Computed values

HoKO<sub>2</sub> [R-3m], Ta-for-Ho substitution (Ta<sub>Ho</sub>) / the study of a defect in HSE06 (with r²SCAN's lattice and size correction) (remark: 4f levels left out) / donor ionisation energy E<sub>C</sub> − E<sub>D</sub> calculated with HSE06 0.61 eV / acceptor transition level of the defect above the valence band maximum (HSE06) 5.26 eV / min(E<sub>T</sub> − E<sub>V</sub>, E<sub>C</sub> − E<sub>T</sub>) for the deepest defect level in HSE06 1.38 eV
ZrBa<sub>4</sub>O<sub>6</sub> [R-3c], Sc-for-Ba substitution (Sc<sub>Ba</sub>) / the study of a defect in HSE06 (with r²SCAN's lattice and size correction) / donor ionisation energy E<sub>C</sub> − E<sub>D</sub> calculated with HSE06 0.48 eV / min(E<sub>T</sub> − E<sub>V</sub>, E<sub>C</sub> − E<sub>T</sub>) for the deepest defect level in HSE06 0.48 eV
SnZn<sub>2</sub>GeN<sub>4</sub> [Pmn2<sub>1</sub>], Se-for-Sn substitution (Se<sub>Sn</sub>) / the study of a defect in HSE06 (with r²SCAN's lattice and size correction) / donor ionisation energy E<sub>C</sub> − E<sub>D</sub> calculated with HSE06 0.58 eV / min(E<sub>T</sub> − E<sub>V</sub>, E<sub>C</sub> − E<sub>T</sub>) for the deepest defect level in HSE06 0.78 eV
Cd<sub>3</sub>Te<sub>2</sub>Se [Cc], Br-for-Se substitution (Br<sub>Se</sub>) / a hydrogen-like model (on r²SCAN+rVV10's band mass) (remark: a hydrogen-like estimate) / donor ionisation energy E<sub>C</sub> − E<sub>D</sub> calculated with HSE06 0.01 eV / min(E<sub>T</sub> − E<sub>V</sub>, E<sub>C</sub> − E<sub>T</sub>) for the deepest defect level in HSE06 0.01 eV
U<sub>2</sub>CaSrO<sub>8</sub> [R-3m], Ir-for-Ca substitution (Ir<sub>Ca</sub>) / the study of a defect in HSE06 (with r²SCAN's lattice and size correction) / donor ionisation energy E<sub>C</sub> − E<sub>D</sub> calculated with HSE06 1.56 eV / acceptor transition level of the defect above the valence band maximum (HSE06) 2.83 eV / min(E<sub>T</sub> − E<sub>V</sub>, E<sub>C</sub> − E<sub>T</sub>) for the deepest defect level in HSE06 1.82 eV
CdMg<sub>3</sub>Te<sub>4</sub> [P-4m2], Cr-for-Mg substitution (Cr<sub>Mg</sub>) / the study of a defect in HSE06 (with r²SCAN+rVV10's lattice and size correction) / donor ionisation energy E<sub>C</sub> − E<sub>D</sub> calculated with HSE06 2.43 eV / acceptor transition level of the defect above the valence band maximum (HSE06) 1.80 eV / min(E<sub>T</sub> − E<sub>V</sub>, E<sub>C</sub> − E<sub>T</sub>) for the deepest defect level in HSE06 0.97 eV
Bi<sub>2</sub>SrO<sub>4</sub> [C2/m], As-for-Bi substitution (As<sub>Bi</sub>) / the study of a defect in HSE06 (with r²SCAN+rVV10's lattice and size correction) / donor ionisation energy E<sub>C</sub> − E<sub>D</sub> calculated with HSE06 2.27 eV / acceptor transition level of the defect above the valence band maximum (HSE06) 3.77 eV / min(E<sub>T</sub> − E<sub>V</sub>, E<sub>C</sub> − E<sub>T</sub>) for the deepest defect level in HSE06 1.51 eV
ZnCdGe<sub>2</sub>P<sub>4</sub> [I-4], C in an interstitial position (C<sub>i</sub>) / the study of a defect in HSE06 (with r²SCAN's lattice and size correction) / donor ionisation energy E<sub>C</sub> − E<sub>D</sub> calculated with HSE06 1.05 eV / min(E<sub>T</sub> − E<sub>V</sub>, E<sub>C</sub> − E<sub>T</sub>) for the deepest defect level in HSE06 0.84 eV
GaIn<sub>3</sub>Sb<sub>4</sub> [P-43m], H in an interstitial position (H<sub>i</sub>) / a hydrogen-like model (on r²SCAN+rVV10's band mass) (remark: a hydrogen-like estimate) / donor ionisation energy E<sub>C</sub> − E<sub>D</sub> calculated with HSE06 0.00 eV / min(E<sub>T</sub> − E<sub>V</sub>, E<sub>C</sub> − E<sub>T</sub>) for the deepest defect level in HSE06 0.00 eV
Sn2WO5 [P21/c], interstitial S / the study of a defect in HSE06 (with r²SCAN+rVV10's lattice and size correction) / donor ionisation energy E<sub>C</sub> − E<sub>D</sub> calculated with HSE06 1.97 eV / acceptor transition level of the defect above the valence band maximum (HSE06) 2.24 eV
Hg<sub>4</sub>MgSe<sub>5</sub> [I-4m2], H in an interstitial position (H<sub>i</sub>) / a hydrogen-like model (on r²SCAN+rVV10's band mass) (remark: a hydrogen-like estimate) / donor ionisation energy E<sub>C</sub> − E<sub>D</sub> calculated with HSE06 0.00 eV / min(E<sub>T</sub> − E<sub>V</sub>, E<sub>C</sub> − E<sub>T</sub>) for the deepest defect level in HSE06 0.00 eV
In<sub>4</sub>CdAs<sub>4</sub>S [R3m], Ru-for-In substitution (Ru<sub>In</sub>) / a hydrogen-like model (on r²SCAN+rVV10's band mass) (remark: a hydrogen-like estimate) / donor ionisation energy E<sub>C</sub> − E<sub>D</sub> calculated with HSE06 0.00 eV / min(E<sub>T</sub> − E<sub>V</sub>, E<sub>C</sub> − E<sub>T</sub>) for the deepest defect level in HSE06 0.00 eV